With r²SCAN, we obtain for LaNiCu$_2$Al$_4$ (#166) a bare conduction-electron plasma energy E$_p$ of 4.96 eV, an unscreened plasma energy (minimum over polarisation directions) of 3.02 eV, a lowest bulk plasmon energy of 14.27 eV, a solar absorptance α$_s$ (opaque) of 41 %, a fraction of daylight transmitted by a 10-nm-thick film of 25 % and a hyperbolic spectral bandwidth Δ(ħω) of 0.00 eV.

With r²SCAN+rVV10 shifted to the HSE06 gap, we obtain for Y$_2$I$_2$Cl (#12) a n (E ∥ b, λ = 589 nm) of 1.98, a RI (589 nm, ⊥ bc plane) of 2.11 and an index of refraction along c at a wavelength of 589 nm of 2.68.